formula	space group	system	theory	remark	result	observed
Cu2NiSn	P4/mmm	-	LAK	-	DOS within ~0.2 eV of E_F 0.414 states/eV per atom; Fermi-surface average of v_F 7.509 10⁵ m/s	-
Mn3Sn	Fm-3m	-	HSE12	not the ground state	DOS within ~0.2 eV of E_F 0.456 states/eV per atom; spin polarisation in the vicinity of the Fermi level -63.53 %; largest atomic spin magnetic moment 4.283 Bohr magnetons	Mn3Sn (phase not stated): ordered moment = 3 μB (for Mn, approximate, non-collinear 120 degree order)
Ag4AlSnSb2	P-4m2	-	rMS-RPBEl	-	DOS within ~0.2 eV of E_F 0.339 states/eV per atom	-
tetragonal CaAu4In2	I4/mmm	under biaxial strain of -3% in the (100) plane	r²SCAN	-	DOS within ~0.2 eV of E_F 0.282 states/eV per atom; strain energy per atom 16.15 meV per atom; average in-plane stress (tensile positive) -4.487 GPa	-
tetragonal Ti3Ag2Al	P4/mmm	-	LDA (VWN)	-	DOS within ~0.2 eV of E_F 1.151 states/eV per atom	-
orthorhombic Ni2Se	Cmcm	[001] axis strained uniaxially by +1%	rVV10	-	DOS within ~0.2 eV of E_F 1.217 states/eV per atom; strain energy per atom 0.431 meV per atom; axial stress under uniaxial loading (tensile positive) 0.847 GPa	-
rhombohedral Pt2NiSi3	R3m	under biaxial strain of -2% in the (11-20) plane	HISS	-	DOS within ~0.2 eV of E_F 0.271 states/eV per atom; strain energy per atom 7.572 meV per atom; average in-plane stress (tensile positive) -3.867 GPa	-
tetragonal Sc2MnAuC	P4/mmm	-	SOGGA	not the ground state	DOS within ~0.2 eV of E_F 0.916 states/eV per atom; spin polarisation in the vicinity of the Fermi level -37.36 %; element-resolved orbital moment for the most magnetic element -0.009 Bohr magnetons	-
hexagonal gadolinium(III) hydride	P6_3/mmc	-	r²SCAN	-	DOS within ~0.2 eV of E_F 0.022 states/eV per atom; spin polarisation in the vicinity of the Fermi level 86.99 %; largest atomic spin magnetic moment 6.772 Bohr magnetons	-
Ga2NAs	R3m	+1.6% biaxial strain in the (0001) plane	r²SCAN	-	DOS within ~0.2 eV of E_F 0.107 states/eV per atom; strain energy per atom 5.193 meV per atom; average in-plane stress (tensile positive) 3.050 GPa	-
monoclinic La2Pd2Au3	C2/m	under biaxial strain of -0.75% in the (010) plane	r²SCAN	-	DOS within ~0.2 eV of E_F 0.415 states/eV per atom; strain energy per atom 0.715 meV per atom; average in-plane stress (tensile positive) -0.706 GPa	-
hexagonal TiCrP	P-62m	under biaxial strain of +2.4% in the (0001) plane	HSEsol	-	DOS within ~0.2 eV of E_F 0.297 states/eV per atom; strain energy per atom 21.10 meV per atom; average in-plane stress (tensile positive) 11.25 GPa	-